ωB97X-D3(BJ) predicts that the transition state of the gas-phase ligand exchange SnHCl3 + BH3 → SnH2Cl2 + BH2Cl (singlet path) has a modulus of the imaginary frequency ω‡ of 96 cm^-1, a Sn–B bond length (additional bond between the reactants) of 2.63 Å, a Mayer bond order (MBO) of the additional Sn–B bond linking the reactants of 0.20 and a Hirshfeld fragment charge (first reactant) of 0.17 e.
ωB97X-D3(BJ) predicts that the transition state of the gas-phase oxidative addition TaHCp2 + NH3 → TaH2(NH2)Cp2 (along the triplet reaction path) has a modulus of the imaginary frequency ω‡ of 1058 cm^-1, a hydrogen–hydrogen distance for the additional bond joining the two reactants of 0.97 Å, a Mayer bond order (MBO) of the additional H···H interaction between the reactants of 0.49, a Hirshfeld fragment charge (first reactant) of 0.06 e and a total spin population on the atoms of the first reactant of 1.83.
ωB97X-D3(BJ) predicts that the gas-phase protonolysis TS for Si(CH₃)₂(NH₂)₂ + NH₃ → Si(CH₃)(NH₂)₃ + CH₄ (S = 0 pathway) has a modulus of the imaginary frequency ω‡ of 1111 cm^-1, a Si–H bond length (additional bond between the reactants) of 1.97 Å, a Mayer bond order (MBO) of the additional Si–H bond linking the reactants of 0.14 and a Hirshfeld fragment charge (first reactant) of -0.20 e.
ωB97X-D3(BJ) gives the TS of the oxidative addition RhCl₃(g) + HF(g) → RhHCl₃F(g) (along the triplet reaction path) a modulus of the imaginary frequency ω‡ of 867 cm^-1, a Hirshfeld fragment charge (first reactant) of 0.12 e and a total spin population on the atoms of the first reactant of 1.89.